gaseous RuI(CO)3⁻, singlet, anion of: tricarbonyliodoruthenium by ωB97X-D3(BJ) → energy of zero-point vibrations 0.695 eV, lowest harmonic wavenumber ν̃_min 45 cm⁻¹, highest harmonic frequency ω_max 2104 cm⁻¹
Ga2O3 with an amorphous structure, Ga atom (neighbours O at 1.85, 1.85, 1.92, 1.93 and 2.14 Å; nearest metal Ga at 2.93 Å; 4.98 Å from the defect) at an O vacancy holding one H (charge 0; as H on metal; the missing O was bonded to 3 Ga; nearest metals Ga at 1.7 Å, Ga at 1.8 Å, Ga at 1.9 Å, Ga at 3.3 Å and Ga at 3.3 Å) by r²SCAN (remark: not checked against measurements; a learned potential made the glass; this method's Ga and In couplings were 30 to 70% too small in two measured radicals; the isotropic part lacks core polarization; this form is never the stable one in HSE06) → isotropic hyperfine coupling a_iso of gallium-69 67.8 MHz, smallest-magnitude principal value of the ⁶⁹Ga hyperfine tensor 66.1 MHz, intermediate-magnitude principal value of the ⁶⁹Ga hyperfine tensor 66.3 MHz, ⁶⁹Ga HFC tensor principal value of greatest magnitude 71.2 MHz
interstitial H in amorphous In-Ga-Zn oxide (In:Ga:Zn = 3:1:2), charge -1, with H bonded to Zn at 1.74 Å, In at 1.75 Å, and 2.24 Å from the nearest O by r²SCAN (remark: a learned potential made the glass; this method's wavenumbers just missed their lab check) → highest H vibrational frequency in the harmonic approximation 1830 cm⁻¹, Bader atomic charge of H -0.39 e
H diffusing outward at the Cu(111) surface, 15.8 H/nm² adlayer (8 per cell), initial state: weakest-bound atom at its most stable site up to 2.15 Å deep, final state: at its most stable surface site, others adsorbed throughout by RPBE on rescaled rev-vdW-DF2 geometries (remark: not checked against measurements; metastable, as a structure with another adatom moved lies lower) → ZPE-uncorrected overall barrier 0.08 eV
gas-phase reaction Sc(iPr)Cl2 → ScCl2 + iPr by a collision-limit estimate on CCSD(T)//PBE0-D3(BJ) (remark: not checked against measurements) → log10 of an upper bound on the high-pressure rate constant in s⁻¹ at 200 °C -11.3, log10 of an upper bound on the high-pressure rate constant in s⁻¹ at 300 °C -6.0, log10 of an upper bound on the high-pressure rate constant in s⁻¹ at 400 °C -2.3
gaseous Cu(acac)(CNMe), name: (acetylacetonato)(methyl isocyanide)copper by ωB97M-V//ωB97X-D3(BJ) (remark: not checked against measurements; the ion is at best metastable) → vertical detachment energy of the anion 0.81 eV
the gas-phase oxidative addition Ru(dmbd)(CO)2 + NH3 → RuH(dmbd)(NH2)(CO)2, dmbd: 2,3-dimethylbutadiene by ωB97M-V//ωB97X-D3(BJ) (ωB97X-V for some structures) (remark: this method missed its lab check on transition metals' reaction enthalpies; a species has a lower, rearranged form) → enthalpy change from reactants to products at 298 K 35.1 kJ mol⁻¹, molar Gibbs energy change on reaction at 100 °C and a pressure of 1 bar 90.1 kJ mol⁻¹, molar Gibbs energy change on reaction at 200 °C and a pressure of 1 bar 104.7 kJ mol⁻¹, molar Gibbs energy change on reaction at 300 °C and a pressure of 1 bar 119.1 kJ mol⁻¹, molar Gibbs energy change on reaction at 400 °C and a pressure of 1 bar 133.2 kJ mol⁻¹
reaction Si(CH3)3(OSiH3) + NH3 → Si(CH3)3(NH2) + SiH3(OH) in aqueous solution, 1 M undissociated species in pure water, implicit solvent only by ωB97M-V/C-PCM//B3LYP-D4 (remark: checked against only a few measurements) → change in Gibbs energy on reaction at 25 °C 63.9 kJ mol⁻¹
H-covered 4H-SiC(000-1) with bilayer steps, apart from the reacting sites, reaction N2(g) → N2* (addition to dangling bonds; one N atom bonds to each site) at an atom of a step's edge and the lower terrace's nearest (bare Si and bare C), slab model with a 2.62 nm² lateral cell by transition-state theory on rev-vdW-DF2//r2SCAN+rVV10 (remark: r2SCAN+rVV10 missed its lab check on barriers; a barrierless path may exist) → log10(rate/s⁻¹) per free site from the gas at 1 Torr, 1100 °C 4.6, log10(rate/s⁻¹) per free site from the gas at 1 Torr, 1350 °C 4.6, log10(rate/s⁻¹) per free site from the gas at 1 Torr, 1600 °C 4.7
bare Mo(110), MoO2Br2 adsorbed on a full inhibitor layer of bis(dimethylamino)dimethylsilane (bound by SiMe2(NMe2)2 → SiC6H17N2* + ½ H2; 2.0 per nm²), 1.54 nm² cell, gas at 10 Pa by transition-state theory on r2SCAN+rVV10 (remark: not checked against measurements; it binds more strongly between the inhibitors; the adsorbed precursor is ionized, so this holds only at about one per cell; with estimated vibrations) → common logarithm of the fraction of sites occupied by the intact molecule at equilibrium at 400 °C, disregarding reactions -2.3
polar Pca2₁ phase of HfO2 with 3.12 cat.% Gd and 3.12 cat.% Nb, stress-free, Hf30GdNbO64 SQS supercell, one configuration by HSE (remark: not checked against measurements) → bulk modulus K (VRH) 212 GPa, isotropic aggregate shear modulus, (G_V + G_R)/2 115 GPa
CuAu-ordered Ga0.5Al0.5As, Mg_i, atomically ordered alloy, each species in equilibrium with its pure elemental phase by r2SCAN with HSE06 band edges (remark: a lower state may be missing; not checked against measurements) → ΔH_f (E_F = E_VBM + E_g/2) 1.28 eV, ground-state defect charge for E_F − E_V = E_g/2 2 e
N occupying the oxygen site in underdense a-InGaZnO4 (ρ = 5.24 g cm⁻³), on a fourfold-coordinated O site with Zn (2.02, 2.04 Å) and In (2.22, 2.23 Å) neighbors in the defect-free host by HSE06 (relaxed in HSE06) (remark: a learned potential made the glass; not checked against measurements, and a related check on crystals missed; one site in one model; includes a lasting rearrangement of the glass) → effective U parameter (correlation energy) -0.35 eV
copper at the Σ5 (310)[001] symmetric tilt grain boundary in fcc iridium, one solute per 0.94 nm² of boundary area by RPBE (remark: only its sign in r2SCAN was checked against measurements) → Rice-Wang strengthening energy per solute atom (positive = strengthening, negative = embrittling), solute in its most stable site on either fracture surface -0.89 eV
gas-phase reaction Zn(iPr)2 + H2O → Zn(iPr)(OH) + C3H8 by r2SCAN-D4//PBE0-D3(BJ) (remark: not checked against measurements) → reaction enthalpy change, ΔH_rxn (298 K) -88.8 kJ mol⁻¹
heavily titanium-doped β-Ga2O3 (C2/m) with dopants occupying 4.17% of the gallium sites (1.6×10²¹ atoms/cm³), periodic neutral impurity centers of C_1h symmetry, 6 O in the first coordination shell, pristine r2SCAN lattice vectors, non-SOC calculation by LAK on r2SCAN geometries (remark: not checked against measurements; dopant states pin the Fermi level, so the carrier count is an estimate) → dopant scattering strength for electrons 1.21 eV from the band edge at scattering vector 0.67 Å⁻¹, as rms matrix element times cell volume 42 eV Å³